Calculated properties

WSi2, (001) film, about 12 Å thick, with As for the outermost Si | PBE | N(E) within ~0.2 eV of EF: 0.675 states/eV per atom
NbMo2 (space group Fmmm, #69), (010)-oriented surface, t_film = 9.0 Å | r2SCAN | N(E) within ~0.2 eV of EF: 0.729 states/eV per atom
iron selenide (FeSe) (space group P4/nmm, #129), 2D sheet, thickness 1 layer | rev-vdW-DF2 (remark: doubtful) | N(E) within ~0.2 eV of EF: 0.719 states/eV per atom
CrFe2 (space group Fmmm, #69), (001)-oriented surface, t_film = 17.8 Å | PBEsol (remark: not the ground state) | N(E) within ~0.2 eV of EF: 1.088 states/eV per atom | spin polarisation of the electronic states near the Fermi level: 15.66 % | largest atomic spin magnetic moment: 1.986 μB
ordered Zr0.5Ti0.5Si2 (space group F222, #22), (110)-oriented surface, t_film = 6.4 Å | PBEsol | N(E) within ~0.2 eV of EF: 0.553 states/eV per atom
Au (space group Im-3m), (110) surface, 9.3 Å film | PBEsol | N(E) within ~0.2 eV of EF: 0.327 states/eV per atom
CrB2, (11-20) film, about 7 Å thick | r2SCAN | N(E) within ~0.2 eV of EF: 0.455 states/eV per atom | spin polarisation of the electronic states near the Fermi level: 41.34 % | largest atomic spin magnetic moment: 1.679 μB
1T-NbS2 (space group P-3m1), sheet, 1 layer | PBE+D3(BJ) | N(E) within ~0.2 eV of EF: 0.601 states/eV per atom
AgCuNiSn (space group F-43m, #216), (110)-oriented surface, t_film = 8.9 Å | PBE | N(E) within ~0.2 eV of EF: 0.463 states/eV per atom
orthorhombic nickel germanide (space group Pnma, #62), (010)-oriented surface, t_film = 8.6 Å | r2SCAN | N(E) within ~0.2 eV of EF: 0.478 states/eV per atom
AgAu2 (space group Immm, #71), (010)-oriented surface, t_film = 10.2 Å | PBEsol | N(E) within ~0.2 eV of EF: 0.270 states/eV per atom
ThNi (space group Pnma, #62), (100)-oriented surface, t_film = 6.9 Å | PBEsol | N(E) within ~0.2 eV of EF: 0.949 states/eV per atom